First-principles data

| crystal | system | functional | remark | result |
|---|---|---|---|---|
| oxidative attack of H₂O₂ together with NH₃ on the Si–Si bond of the silicon model cluster Si(SiH₃)(OH)₂-SiH₃ in water | microsolvated by 3 additional waters, 1 M etchant with its components preassociated, oxidation via a stepwise route | ωB97M-V/SMD//B3LYP-D4 | this method missed its lab check | overall free-energy barrier ΔG‡ (25 °C, largest climb from the reactants or any earlier minimum) 50.4 kJ/mol; log10 of the Eyring rate constant per bond (s⁻¹) at 25 °C and 1 M preassociated etchant 4.0 |
| aqueous cleavage of the Si-Cl bond of Si(OSiH3)3-Cl (a cluster model of SiO2 with leftover Cl) by acid hydrolysis with H3O⁺ | explicit solvation by 3 further H2O, 1 mol dm⁻³ etchant, by an associative mechanism | PBE0-D3(BJ)/SMD//B3LYP-D4 | this method missed its lab check; probably too high, as the hydronium must stay beside the bond | overall free-energy barrier ΔG‡ (25 °C, largest climb from the reactants or any earlier minimum) 82.5 kJ/mol; log10 of the Eyring rate constant per bond (s⁻¹) at 25 °C and 1 M etchant -1.7 |
| the aqueous cleavage of the Si-Si bond of SiH2(OH)-SiH2PH2 (a cluster model of phosphorus-doped silicon) by HF2⁻ | 3 further explicit waters, etchant at 1 mol/L, an alternative to the lowest path found, associative path | ωB97M-V/C-PCM//B3LYP-D4 | this method missed its lab check | overall free-energy barrier ΔG‡ (25 °C, largest climb from the reactants or any earlier minimum) 60.5 kJ/mol |
| Si–O bond-breaking reaction of water with Si(OH)F₂-OSiH₃ (a cluster mimicking SiO₂) promoted by aqueous ethane-1,2-diamine | 3 extra explicit H2O, [etchant] = 1 M, associative alternative to the lowest pathway found | LC-ωPBE-D3(BJ)/SMD//B3LYP-D4 | this method missed its lab check | overall free-energy barrier ΔG‡ (25 °C, largest climb from the reactants or any earlier minimum) 49.1 kJ/mol |
| the aqueous cleavage of the Ge-H bond of GeH(SiH3)F-H (a cluster model of SiGe) by OH⁻ | 3 further explicit waters, etchant at 1 mol/L, associative path | ωB97M-V/SMD//B3LYP-D4 | this method missed its lab check; ωB97M-V's barriers for Ge and SiGe are far above those from measured etch rates | overall free-energy barrier ΔG‡ (25 °C, largest climb from the reactants or any earlier minimum) 98.7 kJ/mol; log10 of the Eyring rate constant per bond (s⁻¹) at 25 °C and 1 M etchant -4.5; log10 of the bimolecular Eyring rate constant per bond (L mol⁻¹ s⁻¹, 25 °C, dilute limit) -2.8 |
| the aqueous cleavage of the Si-N bond of Si(NHSiH3)2(OH)-NHSiH3 (a cluster model of silicon nitride) by water (helped by HF) | 3 further explicit waters, etchant at 1 mol/L, associative path | ωB97M-V/SMD//B3LYP-D4 | this method missed its lab check; ωB97M-V's Si-N barriers are far below those from measured etch rates | overall free-energy barrier ΔG‡ (25 °C, largest climb from the reactants or any earlier minimum) 61.4 kJ/mol; log10 of the Eyring rate constant per bond (s⁻¹) at 25 °C and 1 M etchant 2.0; log10 of the bimolecular Eyring rate constant per bond (L mol⁻¹ s⁻¹, 25 °C, dilute limit) 2.0 |
| Si–N bond cleavage by aqueous H₂F₃⁻ in the silicon nitride cluster model Si(NH₂)₃-NH₂ | explicit solvation by 3 further H2O, 1 mol dm⁻³ etchant, by an associative mechanism | LC-ωPBE-D3(BJ)/SMD//B3LYP-D4 | this method missed its lab check; ωB97M-V's Si-N barriers are far below those from measured etch rates | overall free-energy barrier ΔG‡ (25 °C, largest climb from the reactants or any earlier minimum) 27.7 kJ/mol; log10 of the Eyring rate constant per bond (s⁻¹) at 25 °C and 1 M etchant 7.9 |
| aqueous oxidation of the Si-H bond of Si(OSiH3)(SiH3)(OH)-H (a cluster model of silicon with oxygen) by H2O2 | 1 M etchant, +3 explicit H2O, multi-step oxidation | ωB97M-V/C-PCM//B3LYP-D4 | this method missed its lab check | overall free-energy barrier ΔG‡ (25 °C, largest climb from the reactants or any earlier minimum) 122.4 kJ/mol; log10 of the Eyring rate constant per bond (s⁻¹) at 25 °C and 1 M etchant -8.6 |
| H₂F₃⁻-mediated Si–O bond scission in the SiO₂ model cluster SiF₃-OSiH₃ in water | 3 extra explicit H2O, [etchant] = 1 M, associative alternative to the lowest pathway found | LC-ωPBE-D3(BJ)/SMD//B3LYP-D4 | this method missed its lab check | overall free-energy barrier ΔG‡ (25 °C, largest climb from the reactants or any earlier minimum) 33.7 kJ/mol |
| aqueous Si(OH)₃-CH₂SiH₃ + OH⁻ reaction (Si-C bond broken, SiC or SiCO cluster model) | explicit solvation by 6 further H2O, 1 mol dm⁻³ etchant, by an associative mechanism | PBE0-D3(BJ)/SMD//B3LYP-D4 | this method missed its lab check; B3LYP-D4 and ωB97M-V disagree, so the saddle may be misplaced | overall free-energy barrier ΔG‡ (25 °C, largest climb from the reactants or any earlier minimum) 116.5 kJ/mol; log10 of the Eyring rate constant per bond (s⁻¹) at 25 °C and 1 M etchant -7.6 |
| the aqueous cleavage of the Si-Si bond of SiH3-SiH3 (a cluster model of silicon) by F⁻ with NH4⁺ | 3 further explicit waters, etchant at 1 mol/L, its parts already together, an alternative to the lowest path found, associative path | LC-ωPBE-D3(BJ)/SMD//B3LYP-D4 | this method missed its lab check; rough, as a constrained structure stands in for a saddle | overall free-energy barrier ΔG‡ (25 °C, largest climb from the reactants or any earlier minimum) 117.3 kJ/mol |
| the aqueous cleavage of the Si-C bond of SiF3-CH2SiH3 (a cluster model of SiC or SiCO) by acid hydrolysis with H3O⁺ | 3 further explicit waters, etchant at 1 mol/L, an alternative to the lowest path found, associative path | ωB97M-V/SMD//B3LYP-D4 | this method missed its lab check; probably too high, as the hydronium must stay beside the bond | overall free-energy barrier ΔG‡ (25 °C, largest climb from the reactants or any earlier minimum) 186.2 kJ/mol |
| aqueous cleavage of the Sn-O bond of Sn(OH)3-OSn(OH)2CH3 (a cluster model of a tin-oxo resist) by water | extra explicit H2O: 3, medium: pure water, reaction: hydrolysis | r2SCAN-D4/SMD//B3LYP-D4 | this method missed its lab check; the metal has fewer neighbors than in many solids, so may react far more easily than its film; the metal may hold too few waters; ωB97M-V's barriers on metals are below measured ones; forms with a further bridge, which can be much lower, were left out | overall free-energy barrier ΔG‡ (25 °C, largest climb from the reactants or any earlier minimum) 39.9 kJ/mol; log10 of the Eyring rate constant per bond (s⁻¹) in pure water at 25 °C 5.8 |
| aqueous cleavage of the Si-C bond of Si(OH)3-CH2Cl (a cluster model of a low-k film, as made or after a plasma) by HF | explicit solvation by 3 further H2O, 1 mol dm⁻³ etchant, by an associative mechanism | PBE0-D3(BJ)/SMD//B3LYP-D4 | this method missed its lab check | overall free-energy barrier ΔG‡ (25 °C, largest climb from the reactants or any earlier minimum) 143.3 kJ/mol; log10 of the Eyring rate constant per bond (s⁻¹) at 25 °C and 1 M etchant -12.3 |
| aqueous-phase H₂O₂ oxidation of the SiH₂(OH)-SiH₂OH cluster model of Si at its Si-Si bond | 1 M etchant, +3 explicit H2O, multi-step oxidation | ωB97M-V/C-PCM//B3LYP-D4 | this method missed its lab check | overall free-energy barrier ΔG‡ (25 °C, largest climb from the reactants or any earlier minimum) 87.9 kJ/mol; log10 of the Eyring rate constant per bond (s⁻¹) at 25 °C and 1 M etchant -2.6 |
| aqueous Si(CH₂SiH₃)₂(OH)-CH₂SiH₃ + HF₂⁻ reaction (Si-C bond broken, SiC or SiCO cluster model) | explicit solvation by 3 further H2O, 1 mol dm⁻³ etchant, by an associative mechanism | ωB97M-V/SMD//B3LYP-D4 | this method missed its lab check | overall free-energy barrier ΔG‡ (25 °C, largest climb from the reactants or any earlier minimum) 154.8 kJ/mol; log10 of the Eyring rate constant per bond (s⁻¹) at 25 °C and 1 M etchant -14.3; log10 of the bimolecular Eyring rate constant per bond (L mol⁻¹ s⁻¹, 25 °C, dilute limit) -14.3 |
| aqueous Si–O cleavage reaction between NH₂OH (reacting at its O site) and Si(OH)F₂-OSiH₃ (a molecular model of SiO₂) | explicit solvation by 3 further H2O, 1 mol dm⁻³ etchant, by an associative mechanism | ωB97M-V/SMD//B3LYP-D4 | this method missed its lab check | free energy of activation ΔG_act (25 °C, max. rise from reactants or any prior minimum, even off-path) 64.0 kJ/mol; log10 of the Eyring rate constant per bond (s⁻¹) at 25 °C and 1 M etchant 1.6; log10 of the bimolecular Eyring rate constant per bond (L mol⁻¹ s⁻¹, 25 °C, dilute limit) 2.8 |
| the aqueous cleavage of the Ga-O bond of Ga(OH)2(H2O)-OZn(OH)(H2O)2 (a cluster model of an oxide of In, Ga, Zn or Sn, such as IGZO or ITO) by acid hydrolysis with H3O⁺ | 3 further explicit waters, etchant at 1 mol/L, hydrolysis | LC-ωPBE-D3(BJ)/SMD//B3LYP-D4 | this method missed its lab check; the metal has fewer neighbors than in many solids, so may react far more easily than its film; the metal may hold too few waters; ωB97M-V's barriers on metals are below measured ones; forms with a further bridge, which can be much lower, were left out | overall free-energy barrier ΔG‡ (25 °C, largest climb from the reactants or any earlier minimum) 64.4 kJ/mol; log10 of the Eyring rate constant per bond (s⁻¹) at 25 °C and 1 M etchant 1.5 |
| reaction Si(OH)₃-SiH₃ + F⁻ (Si-Si cleavage, aqueous, Si cluster model) | 1 further explicit water, etchant at 1 mol/L, associative path | r2SCAN-D4/SMD//B3LYP-D4 | this method missed its lab check; with so few waters the separated reactants lie too high, so the etchant seems too reactive | overall free-energy barrier ΔG‡ (25 °C, largest climb from the reactants or any earlier minimum) 23.3 kJ/mol; log10 of the Eyring rate constant per bond (s⁻¹) at 25 °C and 1 M etchant 8.7 |
| Si–O bond cleavage in Si(OSiH₃)₂F-OSiH₃ (SiO₂ cluster model) by OH⁻ and N(CH₃)₄⁺ in aqueous solution | 3 additional explicit water molecules, 1 M preassociated etchant, associative pathway | ωB97M-V/SMD//B3LYP-D4 | this method missed its lab check | overall free-energy barrier ΔG‡ (25 °C, largest climb from the reactants or any earlier minimum) 46.5 kJ/mol; log10 of the Eyring rate constant per bond (s⁻¹) at 25 °C and 1 M preassociated etchant 4.6 |
| Ge-Si bond oxidation in SiGe (modeled as a Ge(OH)₃-SiH₃ cluster) by peracetic acid (PAA) in aqueous solution | 1 M etchant, +3 explicit H2O, multi-step oxidation | PBE0-D3(BJ)/SMD//B3LYP-D4 | this method missed its lab check; ωB97M-V's barriers for Ge and SiGe are far above those from measured etch rates | overall free-energy barrier ΔG‡ (25 °C, largest climb from the reactants or any earlier minimum) 70.7 kJ/mol; log10 of the Eyring rate constant per bond (s⁻¹) at 25 °C and 1 M etchant 0.4 |
| Si-O bond breaking by aqueous F⁻/NH₄⁺ etchant in the Si(CH₃)₃-OSiH₃ cluster model of low-k carbon-doped oxide | +3 explicit H2O, [preassociated etchant] = 1 M, direct path, no adduct, not the lowest found | ωB97M-V/C-PCM//B3LYP-D4 | this method missed its lab check | overall free-energy barrier ΔG‡ (25 °C, largest climb from the reactants or any earlier minimum) 91.3 kJ/mol |
| HF₂⁻-mediated Si–O bond scission in the SiO₂ model cluster SiF₃-OSi(OH)₂F in water | explicit solvation by 3 further H2O, 1 mol dm⁻³ etchant, by an associative mechanism | ωB97M-V/C-PCM//B3LYP-D4 | this method missed its lab check | overall free-energy barrier ΔG‡ (25 °C, largest climb from the reactants or any earlier minimum) 24.8 kJ/mol; log10 of the Eyring rate constant per bond (s⁻¹) at 25 °C and 1 M etchant 8.4 |
| Ge–Si oxidation by HO₂⁻(aq) in SiGe modeled as the GeH₂(SiH₃)-SiH₃ cluster | no additional explicit water molecules, 1 M etchant, stepwise oxidation | LC-ωPBE-D3(BJ)/SMD//B3LYP-D4 | this method missed its lab check; with so few waters the separated reactants lie too high, so the etchant seems too reactive; ωB97M-V's barriers for Ge and SiGe are far above those from measured etch rates | free energy of activation ΔG_act (25 °C, max. rise from reactants or any prior minimum, even off-path) 43.8 kJ/mol; log10 of the Eyring rate constant per bond (s⁻¹) at 25 °C and 1 M etchant 5.1 |
| cleavage of the Si–O bond by HF in water for the Si(OH)₃-OSiH₃ cluster model of SiO₂ | no further explicit waters, etchant at 1 mol/L, associative path | ωB97M-V/SMD//B3LYP-D4 | this method missed its lab check | overall free-energy barrier ΔG‡ (25 °C, largest climb from the reactants or any earlier minimum) 96.0 kJ/mol; log10 of the Eyring rate constant per bond (s⁻¹) at 25 °C and 1 M etchant -4.0; log10 of the bimolecular Eyring rate constant per bond (L mol⁻¹ s⁻¹, 25 °C, dilute limit) -4.0 |
| the aqueous cleavage of the Si-O bond of Si(OSiH3)F2-OSiH3 (a cluster model of SiO2) by H2O2 (keeping its O-O bond) | 3 further explicit waters, etchant at 1 mol/L, an alternative to the lowest path found, associative path | ωB97M-V/SMD//B3LYP-D4 | this method missed its lab check | overall free-energy barrier ΔG‡ (25 °C, largest climb from the reactants or any earlier minimum) 77.5 kJ/mol |
| aqueous oxidation of the Si-Si bond of SiH(SiH3)2-SiH3 (a cluster model of silicon) by peracetic acid with HF | microsolvated by 3 additional waters, 1 M etchant with its components preassociated, oxidation in a single step | ωB97M-V/SMD//B3LYP-D4 | this method missed its lab check | overall free-energy barrier ΔG‡ (25 °C, largest climb from the reactants or any earlier minimum) 119.1 kJ/mol; log10 of the Eyring rate constant per bond (s⁻¹) at 25 °C and 1 M preassociated etchant -8.1 |
| the aqueous cleavage of the Ge-Si bond of GeH(OH)2-SiH3 (a cluster model of SiGe) by OH⁻ | 3 further explicit waters, etchant at 1 mol/L, associative path | r2SCAN-D4/SMD//B3LYP-D4 | this method missed its lab check; ωB97M-V's barriers for Ge and SiGe are far above those from measured etch rates | overall free-energy barrier ΔG‡ (25 °C, largest climb from the reactants or any earlier minimum) 78.9 kJ/mol; log10 of the Eyring rate constant per bond (s⁻¹) at 25 °C and 1 M etchant -1.0 |
| hafnium silicate model compound Si(OH)₃-OHf(OH)₃ undergoing Si–O cleavage by H₃PO₄ in aqueous medium | explicit solvation by 3 further H2O, 1 mol dm⁻³ etchant, by an associative mechanism | LC-ωPBE-D3(BJ)/SMD//B3LYP-D4 | this method missed its lab check; the metal has fewer neighbors than in many solids, so may react far more easily than its film; the metal may hold too few waters; forms with a further bridge, which can be much lower, were left out | overall free-energy barrier ΔG‡ (25 °C, largest climb from the reactants or any earlier minimum) 62.7 kJ/mol; log10 of the Eyring rate constant per bond (s⁻¹) at 25 °C and 1 M etchant 1.8 |
| the aqueous oxidation of the Si-Si bond of SiH3-SiH3 (a cluster model of silicon) by H2O2 | 3 further explicit waters, etchant at 1 mol/L, an alternative to the lowest path found, multistep oxidation | ωB97M-V/C-PCM//B3LYP-D4 | this method missed its lab check | overall free-energy barrier ΔG‡ (25 °C, largest climb from the reactants or any earlier minimum) 146.2 kJ/mol |
| aqueous cleavage of the Ge-Ge bond of GeH3-GeH3 (a cluster model of germanium) by HF2⁻ | 3 additional explicit H₂O, etchant at 1 mol L⁻¹, alternative pathway (direct, no adduct) rather than the lowest found | PBE0-D3(BJ)/SMD//B3LYP-D4 | this method missed its lab check; rough, as a constrained structure stands in for a saddle; ωB97M-V's barriers for Ge and SiGe are far above those from measured etch rates | overall free-energy barrier ΔG‡ (25 °C, largest climb from the reactants or any earlier minimum) 152.4 kJ/mol |
| wet-etch step in which aqueous F⁻ breaks the Si-O bond of the SiO₂ cluster model SiF₃-OSiH₃ | explicit solvation by 3 further H2O, 1 mol dm⁻³ etchant, by an associative mechanism | r2SCAN-D4/SMD//B3LYP-D4 | this method missed its lab check; rough, as its top isn't a saddle | overall free-energy barrier ΔG‡ (25 °C, largest climb from the reactants or any earlier minimum) 43.3 kJ/mol; log10 of the Eyring rate constant per bond (s⁻¹) at 25 °C and 1 M etchant 5.2 |